According to HSE06 hybrid DFT, trigonal SrTlO₆I in P312 has a compression modulus of 85 GPa.
At the PET-OMAD-S (machine-learned potential) level, rhombohedral GeSi₄C₂ in R3m shows a compression modulus of 121 GPa.
According to r²SCAN+rVV10, monoclinic RuI₃ in C2/m has a compression modulus of 17 GPa.
According to SevenNet-l3i5 (machine-learned potential), orthorhombic TiRuNi₃Al₃ in Amm2 has a compression modulus of 157 GPa.